DFT results

Calculations on Bi$_{2}$IrSe$_{5}$ (space group P2$_{1}$/m) with HSE06+D3 yield a net moment of 0.0 μB per atom.
With r2SCAN+U, we obtain for Cu$_{3}$O$_{5}$Sr$_{2}$ (space group Cmmm) a net moment of 0.0 μB per atom.
With r2SCAN+U, we obtain for Ni2InGaO5 (space group P-1) (remark: the magnetic order is undecided) a net moment of 0.2 μB per atom.
Calculations on CuFeO$_{3}$Sr (space group P4/nmm) with r2SCAN+U yield a net moment of 0.0 μB per atom.
With HSE06, we obtain for BeO$_{4}$SiZn (space group I2$_{1}$2$_{1}$2$_{1}$) a net moment of 0.0 μB per atom.
Calculations on GeMoO$_{4}$ (space group Amm2) with r²SCAN yield a net moment of 0.0 μB per atom.
Calculations on C$_{8}$Cu (space group Pmmm) with r2SCAN+rVV10 yield a net moment of 0.0 μB per atom.
With r²SCAN, we obtain for ZnTa2O5 (space group P-1) a net moment of 0.0 μB per atom.
Calculations on NaNiO$_{12}$Sr$_{6}$Ti$_{2}$ (space group R32) with r²SCAN (remark: the magnetic order is undecided) yield a net moment of 0.1 μB per atom.
Calculations on Al$_{4}$Ge$_{5}$Pt (space group Cmcm) with r²SCAN yield a net moment of 0.0 μB per atom.
With r²SCAN, we obtain for C$_{2}$La$_{2}$Rh$_{3}$ (space group C2/m) a net moment of 0.0 μB per atom.
Calculations on Y4B3 (space group Pmmm) with r²SCAN (remark: the magnetic order is undecided) yield a net moment of 0.0 μB per atom.